{"formula": "hexagonal La2O3", "sg": "P-3m1, #164", "case": "Cu_La, net magnetization 1 μB (q = -1), 0 μB (q = -2)", "xc": "r²SCAN", "remark": "it has rearranged away from the named sites; one vibration describes it poorly; such barriers missed their lab check, and real ones can be far lower", "classical e⁻ capture barrier (CCD curve crossing, q_initial = -1) [eV]": 0.10, "electron capture barrier from Marcus theory (initial charge state -1) [eV]": 0.09}
{"formula": "HfO2", "sg": "Pca21", "case": "W on Hf's site, net spin 1 μB at charge +1 and 2 μB at charge 0", "xc": "HSE06", "remark": "from an extrapolated curve; such barriers missed their lab check, and real ones can be far lower", "classical h⁺ capture barrier (CCD curve crossing, q_initial = 0) [eV]": 1.75}